Compound	Symmetry	Theory	Energy of mixing from Cd2SnO4 and Mg2SnO4 in the Pbam structure [meV/atom]
monoclinic MgCd₃Sn₂O₈	Pm, #6	r2SCAN meta-GGA	18.41